DFT results

r2SCAN predicts that Ir4AgCu in Amm2 (+1.2% uniaxial strain along [010]) has a longest distance from Ag to its first shell of neighbours of 2.801 Å and a mean transverse strain of -0.332 %. r2SCAN gives Ag2SnSe3 in Cmc21 (-3% biaxial strain in the (001) plane) a longest distance from Ag to its first shell of neighbours of 2.673 Å and a strain normal to the (001) plane of 3.019 %. r2SCAN predicts that ScAg5 in C2/m (biaxial ε∥ = -1%, (010) plane) has a longest distance from Ag to its first shell of neighbours of 2.988 Å and a strain normal to the (010) plane of 1.606 %. r2SCAN predicts that PdPt2AgO6 in Cmmm (+1.6% biaxial strain in the (001) plane) has a longest distance from Ag to its first shell of neighbours of 2.580 Å and a strain normal to the (001) plane of -1.512 %. r2SCAN gives BaYAgSe3 in Cmcm (+1% biaxial strain in the (001) plane) a longest distance from Ag to its first shell of neighbours of 2.657 Å and a strain normal to the (001) plane of -0.555 %. r2SCAN gives Pt5Ag3 in Amm2 a longest distance from Ag to its first shell of neighbours of 2.942 Å.